polar Pca2_1 Hf0.5Zr0.5O2(001) slab between the (110) faces of two tungsten electrodes shorted together, 8 cation planes thick, ordered alloy, bcc W strained to fit the film, abrupt single-domain model, polarization counted from cubic fluorite, with 1 O removed for each outermost cation at its top interface, polarized toward the top interface, at the interface that the polarization points away from / r²SCAN+rVV10 (remark: not checked against measurements) / N_contacts/A for O(film)–W(electrode): 18.9 per nm² / shortest distance from a film oxygen atom to an electrode tungsten atom: 2.08 Å / average O(film)–W(electrode) contact distance: 2.18 Å / N_contacts/A for Zr(film)–W(electrode): 13.9 per nm² / shortest distance from a film zirconium atom to an electrode tungsten atom: 2.91 Å / average Zr(film)–W(electrode) contact distance: 3.37 Å